DFT results

* Ir(CH3C(O)CC(CH3)O)(cod) adsorbed on Ir(111), cod: 1,5-cyclooctadiene: rev-vdW-DF2 longest Ir-C bond length within the adsorbate 2.19 Å